Computed values

1. zinc-blende GaAs (F-43m), As on Ga's site next to Ga on As's site, charge +1, spin 1/2, about Cs symmetry, nucleus: As with 4 Ga at 2.44 to 2.48 Å, 3.98 Å from the atom with the most spin, mean of 2 alike: DD-PBE0 on HSE06 geometries (remark: probably depends on the cell's size; sensitive to the k-mesh; the isotropic part lacks core polarization) isotropic ⁷⁵As hyperfine coupling a 35.7 MHz, axial ⁷⁵As hyperfine coupling b (A∥ = a + 2b) 25.4 MHz